Simulation summary

Task: estimate the HSE03 result for Mo2Nb2Zr(001) surface in Cmcm (slab thickness = 9.3 Å).
Answer: theoretical band gap 0.00 eV

Q: What does HSE06 give for Ni2FeNb(100) surface in I4/mmm (slab thickness = 3.6 Å)?
A: The theoretical band gap is 0.00 eV.

Q: What does HSE06 give for SnGaIrCa(110) surface in Cmc2_1 (slab thickness = 11.8 Å)?
A: The theoretical band gap is 0.00 eV.

Q: What does HSE06 give for Ga4Ag3InS8 in P4/m?
A: The theoretical band gap is 0.98 eV.

Q: What does HSE06 give for a (11-20) thin film of ScYRb2S4 (approximately 8 Å thick)?
A: The theoretical band gap is 3.29 eV.

Task: estimate the PBEsol result for the (11-20) surface of ZrTiB4 in P6/mmm (4.6 Å film).
Answer: theoretical band gap 0.00 eV

Q: What does HSE06 give for BiAsS3 in Pnma?
A: The theoretical band gap is 1.45 eV.

Task: estimate the sX-LDA result for the (010) surface of MgZnS2 in Pmc21 (6.8 Å film).
Answer: theoretical band gap 3.60 eV